Calculated properties

trigonal Cs3KHg2Cl8 (space group P-3m1) was studied in r2SCAN+rVV10, where its mean Bader charge (Cs) equals 0.89 e, its mean Bader charge (K) equals 0.83 e, its mean Bader charge (Hg) equals 0.88 e and its mean Bader charge (Cl) equals -0.66 e.